At the HISS level, Ti4CuBi2 [I4/mcm] shows a theoretical band gap of 0.0 eV.
At the LDA (VWN) level, In6 Pt1 [P4/mmm] shows a density of states within about 0.4 eV of the Fermi level of 0.481 states/eV per atom.
At the DFT (PBEsol) level, Ge1 Rh1 Ru1 Ta1 (100) [I-4m2] (4.0 Å slab) shows a surface energy of 2.4 J/m2.
At the DFT (r2SCAN) level, Cu substituting for Ta (site 2 of 2) in 4Hb-TaSe2 [P63/mmc] (1 in 12) shows a density of states within about 0.4 eV of the Fermi level of 0.542 states/eV per atom.
At the r2SCAN+rVV10 level, Ca1 N2 Ti1 (100) [Pmmn] (9.0 Å slab) shows an electron affinity of 2.2 eV.
According to DFT (PBEsol), Ni1 P2 Y1 (100) [I-4m2] (9.4 Å slab) has a work function of 4.0 eV.
At the DFT (PBEsol) level, I3 In2 Na1 [Immm] shows a theoretical band gap of 1.3 eV.
According to DFT (r2SCAN), Ba1 Pd1 Zn2 (11-20) [R3m] (6.6 Å slab) has a work function of 2.9 eV.
According to DFT (PBEsol), platinum-site bismuth (Bi(Pt)) in L10 CoPt (1 in every 16 substituted) has a density of states within about 0.4 eV of the Fermi level of 1.178 states/eV per atom, a spin polarisation near the Fermi level of -58.42 %, a net spin moment of the cell of 34.4 μB and a largest spin moment on one atom of 1.881 μB.
At the hybrid DFT (HSE06) level, Pb5 Se7 Sn2 [Immm] shows a theoretical widest gap near the Fermi level of 0.324 eV and a theoretical gap between filled and empty levels of 0.324 eV.
At the DFT (r2SCAN) level, As2 Ca1 (001) [Pnma] (15.5 Å slab) shows a work function of 3.5 eV.
At the DFT (r2SCAN) level, P1 Sc3 (010) [Pnma] (4.1 Å slab) shows a mean distance to the nearest neighbour of 2.620 Å, a distance between the film's outermost nuclei of 3.121 Å and a shortest distance between two atoms of 2.594 Å.
According to r2SCAN+D3(BJ), a neutral palladium-site vacancy (V(Pd)) in Pd1 Rb2 S1 Se1 [Imm2] (35-atom cell, chemical potentials of the pure elements) has a defect formation energy of 2.6 eV.
At the DFT (PBEsol) level, Ba2 Li3 N4 Ta1 [C2/c] shows an energy of formation of -1.0 eV/atom.
At the DFT (PBEsol) level, Al1 Au4 In3 Ti4 [Imm2] shows a transverse speed of sound in a polycrystal of 2.187 km/s and an elastic Debye temperature of 281.0 K.
According to r2SCAN+D3(BJ), the (100) surface of Ag2HgGeSe4 [I-42m] (8.8 Å film) has an electron affinity of 5.2 eV.
At the hybrid DFT (HSE06) level, As2 Ba2 Mn3 O2 (100) [I4/mmm] (3.9 Å slab) (remark: not the ground state) shows a net moment of 1.5 μB/atom.
According to HSEsol, a (100)-oriented slab of Br1 H1 S1 Tl2 (~12 Å thick, indexed on the ordered crystal's axes) has a theoretical band gap of 2.5 eV.
According to AM05, a neutral rhodium-site vacancy (V(Rh)) (site 3 of 3) in Ca2 Rh4 Sb1 Sn3 [P-4m2] (30-atom cell, chemical potentials of the pure elements) (remark: doubtful: it includes the strain energy of another functional's geometry) has a defect formation energy of 1.0 eV.
According to DFT (r2SCAN), Mg2 Sr3 (101) [P4/mmm] (12.3 Å slab) has a surface energy of 0.5 J/m2.
At the hybrid DFT (HSE06) level, a neutral Ge vacancy (site 4 of 7) in Ge7Si4C [Cm] (36-atom cell, from the pure elements) (remark: doubtful: it includes the strain energy of another functional's geometry) shows a defect formation energy of 3.6 eV.
At the DFT (r2SCAN) level, gallium-site cadmium (Cd(Ga)) in As2 B1 Ga1 [P3m1] (1 in every 9 substituted) (remark: doubtful) shows a substitution energy of 1.2 eV.
At the vdW-DF3-opt1 level, O5 Sr2 Zn3 (010) [Immm] (8.4 Å slab) (remark: doubtful: it includes the strain energy of another functional's geometry) shows a surface energy of 0.8 J/m2.
According to DFT (PBEsol), Cu1 Mo1 Ni1 (11-20) [P-6m2] (6.1 Å slab) has a work function of 5.1 eV.